Calculated properties

We ran PBEsol ΔSCF on r2SCAN+rVV10 geometries on a C atom (bonded to 3 H and C; one of 2 alike) of intact adsorbed Ru(EtCp)2 on hydroxyl-covered monoclinic ZrO2(-111) with a bridging OH density of 4.5 × 10¹⁴ cm⁻² (at a coverage of 0.75/nm²) (remark: its lab check passed, but had no case like this) and found that its EB(C 1s) (adsorbate-free surface E_vac = 0, calibrated to one experimental line) is 289.84 eV.
We ran DFT (LDA) on Sn-substituted perovskite SrZrO3 (6 Sn on Zr sites per 8 formula units) (stress-free crystal modeled by one SQS with P21/m symmetry, pseudocubic lattice constants a ≤ b ≤ c) (remark: the same calculation in r2SCAN+rVV10 missed its lab check) and found that its ω_soft (E ∥ a) is 144 cm^-1, its soft-mode frequency ωs in the b direction is 154 cm^-1, its frequency of the soft mode polarized along c is 154 cm^-1, its fractional soft-mode contribution to ε_ion along a is 0.21, its Δε_soft/ε_ion along b is 0.15 and its fraction of the c-axis ionic permittivity due to the soft mode is 0.12.
When a Ni atom (in C3NiO3; bonded to 3 C, and to N of the surface) of the adsorbed product of the step Ni(CO)4 → Ni(CO)3* + CO on NH2- and NH-covered beta-phase Si3N4(0001) (6.0 and 6.0 per nm², respectively) (at a coverage of 0.67/nm²) is calculated with PBEsol ΔSCF on r2SCAN+rVV10 geometries (remark: its lab check passed, but had no case like this; its calibration, in a metal, may not carry over; the product may have lower forms; less sure for a transition metal in a compound), the EB(Ni 2p3/2) (adsorbate-free surface E_vac = 0, calibrated to one experimental line) is 858.68 eV.
When Si solute at the Σ9 (111)/(-1-15)[1-10] asymmetric tilt GB in fcc Cu (solute on the Cu site 2.2 Å away from the interface plane, boundary area of 1.00 nm² per solute atom) is calculated with DFT (r2SCAN) (remark: this method missed its lab check), the segregation energy relative to a substitutional site in bulk Cu (negative = favorable segregation) is -0.16 eV.
We ran one-shot HSE06 on r2SCAN+rVV10 orbitals and geometries on an isolated slab with 8 metal-atom layers built from bulk antipolar Pbca HfO2 in the (210) orientation (indexing cell 10.0 Å × 5.2 Å × 5.0 Å, H2O uptake of 3 per 73 Å² per side) (remark: not checked against measurements; sensitive to the arrangement of H) and found that its IP − IP_bare (each from the bulk valence band edge and averaged over both faces) is 0.36 eV.
We ran DFT (r2SCAN) on Sr- and Ta-codoped o-HfO2 (Pca2₁), Sr at 6.25% and Ta at 12.5% of the cation sublattice (mechanically free, single Hf26Ta4Sr2O64 SQS, monodomain, long axis as 1, polarization as 3, sign of P taken from the fluorite reference) (remark: not checked against measurements) and found that its stiffness tensor element c44 is 85 GPa, its stiffness tensor element c55 is 72 GPa and its stiffness tensor element c66 is 113 GPa.
When PF3 adsorbed on a MnP-type RhSi(011) slab (axes b < a < c), Si-terminated and precovered with 15.2 Si per nm² (1.58 nm² surface supercell) is calculated with rev-vdW-DF2, the largest F-P bond length inside the adsorbate is 1.60 Å.
When the As-N pair (As_Si–N_i) in c-Si (total spin moment of 0 μB in the +2 charge state and 1 μB in the +1 charge state) is calculated with DD-r2SCAN + one-dimensional multiphonon theory with HSE06 coupling (remark: one charge is never the lowest (negative U); the pair isn't bound at some charges; such values missed their lab check badly, and real capture can be far faster), the hole trapping cross-section at 300 K, direct multiphonon mechanism, trap charge +1 before capture is 8.7e-17 cm².
We ran CCSD(T)//ωB97X-D3(BJ) on gaseous MoCpCl(CO) (name: carbonylchloro(cyclopentadienyl)molybdenum) (remark: not checked against measurements; a ground state's spin is unsure) and found that its IE_ad is 6.89 eV.
We ran PBE0-D3(BJ)//ωB97X-D3(BJ) on dissociative electron attachment to SiF3N(SiMe3)2 in the gas phase yielding the SiF3⁻ anion and the neutral •N(SiMe3)2 radical (hmds: bis(trimethylsilyl)amido) (remark: not checked against measurements) and found that its 0 K thermochemical threshold energy is 2.88 eV.
When an ordered monolayer of the alcohol C18H38O (R-OH → RO* + ½ H2, R = octadecyl) on Rh(111) (clean surface) (surface density 4.6 molecules per nm², 2 in each cell) is calculated with r2SCAN+rVV10 on rev-vdW-DF2 geometries (remark: not checked against measurements), the reaction energy per molecule relative to the uncoated surface and gas-phase molecules (negative = favorable) is -1.94 eV and the bare-substrate work function is 5.25 eV.
When a shorted capacitor of wurtzite ZnO (0001) between Zr(0001) electrodes (8 cation planes thick, hcp Zr strained to fit the film, single domain) is calculated with r2SCAN+rVV10 (remark: not checked against measurements; an interface reacted; sensitive to the k-mesh; a band edge is near the Fermi level in r2SCAN+rVV10, so carriers may spill into the film), the D at the film center is 84.6 μC/cm2.
We ran hybrid DFT (HSE06) on a Cr-for-Ga substitution (Cr_Ga) in zinc-blende GaSb (F-43m, cubic) (charge-state-specific ground-state geometry) (remark: not checked against measurements) and found that its ΔEf (q = 0) at a hydrostatic volume change ΔV/V0 = -1.5% is 12 meV, its ΔEf (q = 0) at a hydrostatic volume change ΔV/V0 = +1.5% is -13 meV, its ΔEf at -2% biaxial strain in the (001) plane, lowest-energy defect orientation, q = 0 is -123 meV, its formation enthalpy change of the defect in charge state 0 with uniaxial loading along [110] to -1% strain, preferred orientation is -18 meV and its formation enthalpy change of the defect in charge state 0 with uniaxial loading along [110] to +1% strain, preferred orientation is -56 meV.
We ran r2SCAN+rVV10 on the reaction C(CH3)3* → H* + CH2C(CH3)2(g) (β-hydride elimination; the group's β H atom goes to the In atom that bore the alkyl) at two bonded surface atoms (In-C(CH3)3 and bare P) on otherwise clean InP(111)A (2×2) (surface cell area 1.80 nm²) and found that its d_H-In (new bond, final state) is 1.74 Å.
When a Zn atom (bonded to 4 O; 3.19 Å from the defect) at an O vacancy holding one H (charge -1; as H on metal; the missing O was bonded to 1 In and 3 Zn; nearest metals Zn at 1.3 Å, In at 2.0 Å, Zn at 2.1 Å, Zn at 2.3 Å and Zn at 3.1 Å) in amorphous oxide of In and Zn in the atomic ratio 1:3 is calculated with DFT (r2SCAN) (remark: such values missed their lab check; a learned potential made the glass; it may ionize in a larger cell; metals trap two of the electrons, and in HSE06 such forms are almost never as stable as charge +1), the ⁶⁷Zn NMR quadrupolar coupling parameter C_Q is 27.2 MHz and the asymmetry parameter η of the electric field gradient tensor is 0.24.
When an In atom (with a share of the trapped electrons; neighbours O at 2.13, 2.18, 2.31, 2.39 and 2.46 Å; nearest metal Zn at 2.77 Å; 3.63 Å from the defect) at interstitial H (charge -1; as a hydroxyl; nearest metals Zn at 2.4 Å, Zn at 2.4 Å, Zn at 2.5 Å, Zn at 2.8 Å and In at 2.9 Å) in amorphous In-Ga-Zn oxide (In:Ga:Zn = 1:1:2) is calculated with LAK ΔSCF on r2SCAN geometries (remark: not checked against measurements; a learned potential made the glass; it may ionize in a larger cell; metals trap two of the electrons, and in HSE06 such forms are almost never as stable as charge +1; includes a lasting rearrangement of the glass; without the cell's charged background, about 0.2 eV higher per unit of positive charge), the In 3d BE shift vs. mean In BE of the defect-free film is -1.02 eV.